First-principles data

rev-vdW-DF2 predicts that N2 adsorbed on W(110) has a shortest N-W distance (adsorbate N, surface W) of 2.06 Å and an internal N-N bond length of the adsorbate of 1.34 Å.